First-principles data

Task: estimate the r2SCAN result for V_OH defect (one H inside an O vacancy) in a-In-Sn-Zn-O with In:Sn:Zn = 3:1:2 (defect charge +1, H bridging Zn and In at 1.72 and 2.04 Å respectively, H to nearest O 2.63 Å) (remark: a learned potential made the glass; this method's wavenumbers just missed their lab check).
Answer: ω_max of H (harmonic) 1202 cm^-1 and QTAIM charge of H -0.48 e

Q: What does r2SCAN give for V_OH defect (one H inside an O vacancy) in a-In-Ga-Zn-O with In:Ga:Zn = 1:1:2 (q = +1, H–Zn = 1.66 and 1.81 Å, nearest O at 2.61 Å from H) (remark: a learned potential made the glass; this method's wavenumbers just missed their lab check)?
A: The ω_max of H (harmonic) is 1426 cm^-1 and the QTAIM charge of H is -0.41 e.